DFT results

formula; symmetry; experimental value; method; energy of formation [eV per atom]
Sc2Ge5; Imma; -; r2SCAN; -0.47
Ga2ZnSiS6; P1; -; r2SCAN+rVV10; -0.83
BiPtO4; Pna21; -; r2SCAN+rVV10; -0.90
Ta2ZnO5; I41/amd; -; r2SCAN; -2.37
Sr2Li2O3; I4/mmm; -; r2SCAN; -2.37
Cr2CAs; P63/mmc; -; PBEsol; -0.14
GaCO3F; P21/c; -; r2SCAN+rVV10; -1.92
Si2Te3; P1; Si2Te3 (P-31c): formation enthalpy = -18.3 kcal/mol (mass spectrometry of vapour); rev-vdW-DF2; -0.02
ScMnF6; C2/c; -; r2SCAN+U; -3.50
FeLi2N2; Ibam; -; PBEsol; -0.44
ZrSc4O2N4; C2/m; -; r2SCAN; -2.46
Zr2O9N2; C2/m; -; r2SCAN+rVV10; -1.80